{"formula": "Ga2SeTe", "sg": "R3m", "case": "ultrathin sheet, 2-layer-thick film", "xc": "HSE06@PBE", "remark": "doubtful", "electron affinity [eV]": 3.59}
{"formula": "Al7Cu(11-20) surface", "sg": "R-3m", "case": "slab thickness = 5.7 Å", "xc": "GGA-PBE", "computed band gap [eV]": 0.00}
{"formula": "GeS2Se2Sn", "case": "gallium replacing germanium in a sheet, dopant: Ga, 25%", "xc": "GGA-PBEsol", "remark": "doubtful", "work function [eV]": 6.07}
{"formula": "Zn2SiO4 (zinc silicate)", "sg": "I-42d", "case": "antimony replacing zinc, substitution level 1/8", "xc": "GGA-PBE", "substitution energy [eV]": 3.37}
{"formula": "GeSc2Se2Te2(100) surface", "sg": "Imm2", "case": "slab thickness = 5.6 Å", "xc": "optB88-vdW", "ionization potential [eV]": 4.70}
{"formula": "β-silicon nitride", "sg": "P6_3/m", "case": "neutral vacant nitrogen site (site 2 of 2), 42-atom host supercell", "xc": "PBE+D3(BJ)", "net spin moment of the cell [μB]": 0.999, "largest spin moment on one atom [μB]": 0.103}
{"formula": "MoReS2Se2", "sg": "Cm", "case": "ultrathin sheet, 1L", "xc": "PBE+D3(BJ)", "energy of formation [eV per atom]": -0.45}
{"formula": "CdAl2S4 (cadmium thioaluminate)", "sg": "I4_1/amd", "case": "chlorine replacing sulfur, substitution level 1/16", "xc": "GGA-PBEsol", "lattice constant a [Å]": 7.290, "lattice constant c [Å]": 10.25, "mean distance from the doped site to its 4 nearest neighbours [Å]": 2.709, "change in volume per atom [%]": 1.028}
{"formula": "KNa2AuO2", "sg": "Pnnm", "case": "neutral O vacancy, 24-atom cell", "xc": "HSE06@PBE", "computed widest gap near the Fermi level [eV]": 2.322, "computed gap between filled and empty levels [eV]": 2.322}
{"formula": "InGaS3", "sg": "Cm", "case": "(010) surface, 7.7 Å film", "xc": "GGA-PBE", "electron affinity [eV]": 4.41}
{"formula": "ZnSiO3 (zinc metasilicate)", "sg": "R32", "case": "neutral vacant silicon site, 40-atom host supercell", "xc": "LDA", "remark": "doubtful: the moment doesn't fit the electron count, so bands are partly filled on this k-mesh", "net spin moment of the cell [μB]": 1.868, "largest spin moment on one atom [μB]": 0.274}
{"formula": "BCoNi(010) surface", "sg": "Ima2", "case": "slab thickness = 7.4 Å", "xc": "r²SCAN", "net moment [μB per atom]": 0.51}